At the r2SCAN level, LaRhPd2Ga4 (R-3m) shows a (ρλ)_max (worst transport axis) of 38.8 ×10⁻¹⁶ Ω m². At the r2SCAN level, Ti<sub>5</sub>TaOs<sub>4</sub> (P4/mmm, #123) shows a (ρλ)_max (worst transport axis) of 31.2 ×10⁻¹⁶ Ω m². According to r2SCAN, Ba<sub>7</sub>In<sub>2</sub>P<sub>2</sub> (Cmmm, #65) has a (ρλ)_max (worst transport axis) of 77.1 ×10⁻¹⁶ Ω m² and a degree of transport spin polarisation of 21 %. At the r2SCAN level, Ca<sub>3</sub>Pd<sub>3</sub>Ga<sub>8</sub> (Immm, #71) shows a (ρλ)_max (worst transport axis) of 35.7 ×10⁻¹⁶ Ω m². At the r2SCAN level, ScHf<sub>2</sub>Ru<sub>4</sub>Al (R-3m, #166) shows a (ρλ)_max (worst transport axis) of 14.0 ×10⁻¹⁶ Ω m². At the r2SCAN level, Mn2Co2GaGe (Pmc21) shows a (ρλ)_max (worst transport axis) of 18.5 ×10⁻¹⁶ Ω m² and a degree of transport spin polarisation of 56 %. According to r2SCAN, ordered Cu<sub>2</sub>Te<sub>0.5</sub>Se<sub>2.5</sub> (Pmmn, #59) has a (ρλ)_max (worst transport axis) of 20.7 ×10⁻¹⁶ Ω m². At the r2SCAN level, Na<sub>4</sub>MgIn<sub>3</sub> (P-4m2, #115) shows a (ρλ)_max (worst transport axis) of 27.2 ×10⁻¹⁶ Ω m². According to r2SCAN, Ca<sub>2</sub>CuGa<sub>7</sub> (P-4m2, #115) has a (ρλ)_max (worst transport axis) of 71.1 ×10⁻¹⁶ Ω m². According to r2SCAN, SrMgPt<sub>2</sub>Sn (I-4m2, #119) has a (ρλ)_max (worst transport axis) of 18.7 ×10⁻¹⁶ Ω m². According to r2SCAN, NiIrSi2 (Pmc21) has a (ρλ)_max (worst transport axis) of 37.9 ×10⁻¹⁶ Ω m². At the r2SCAN level, Pd<sub>4</sub>Cu<sub>3</sub> (R-3m, #166) shows a (ρλ)_max (worst transport axis) of 13.2 ×10⁻¹⁶ Ω m². According to r2SCAN, CaZn10Al2 (Fmmm) has a (ρλ)_max (worst transport axis) of 20.0 ×10⁻¹⁶ Ω m². At the r2SCAN level, Y<sub>3</sub>Zn<sub>3</sub>Ga<sub>8</sub> (Immm, #71) shows a (ρλ)_max (worst transport axis) of 20.8 ×10⁻¹⁶ Ω m². According to r2SCAN, Ca<sub>6</sub>Ag<sub>2</sub>Zn (Fmmm, #69) has a (ρλ)_max (worst transport axis) of 16.5 ×10⁻¹⁶ Ω m². At the r2SCAN level, TaMnP (Pnma, #62) shows a (ρλ)_max (worst transport axis) of 18.1 ×10⁻¹⁶ Ω m². According to r2SCAN, V<sub>2</sub>Fe<sub>3</sub> (I4/mmm, #139) has a (ρλ)_max (worst transport axis) of 10.6 ×10⁻¹⁶ Ω m² and a degree of transport spin polarisation of 0.0 %. According to r2SCAN, Ba2Au4SnGe3 (P-4m2) has a (ρλ)_max (worst transport axis) of 30.9 ×10⁻¹⁶ Ω m². At the r2SCAN level, Sc<sub>12</sub>Ni<sub>5</sub>Sb (Immm, #71) shows a (ρλ)_max (worst transport axis) of 41.8 ×10⁻¹⁶ Ω m² and a degree of transport spin polarisation of -6 %. At the r²SCAN+rVV10 level, TaNiTe<sub>2</sub> (P2<sub>1</sub>/c, #14) shows a (ρλ)_max (worst transport axis) of 84.4 ×10⁻¹⁶ Ω m². According to r2SCAN, MgZrZn<sub>2</sub> (P4/mmm, #123) has a (ρλ)_max (worst transport axis) of 14.8 ×10⁻¹⁶ Ω m². At the r2SCAN level, BaTiCuAs<sub>2</sub> (I-4m2, #119) shows a (ρλ)_max (worst transport axis) of 58.1 ×10⁻¹⁶ Ω m² and a degree of transport spin polarisation of 43 %. According to r2SCAN, Y<sub>4</sub>NiGa<sub>3</sub> (Pmm2, #25) has a (ρλ)_max (worst transport axis) of 65.3 ×10⁻¹⁶ Ω m² and a degree of transport spin polarisation of -6 %. At the r2SCAN level, Ba<sub>2</sub>Zn<sub>3</sub>In<sub>4</sub>Ge (P-4m2, #115) shows a (ρλ)_max (worst transport axis) of 58.1 ×10⁻¹⁶ Ω m².